First-principles data

TaH3(cyclo[CCHCHCHCH])Cp adsorbed on Si-terminated TaSi2(10-12) by rev-vdW-DF2 => longest Ta-C bond length in the adsorbate 2.42 Å, maximum C-C bond length within the adsorbate 1.53 Å, longest Ta-H bond length in the adsorbate 1.95 Å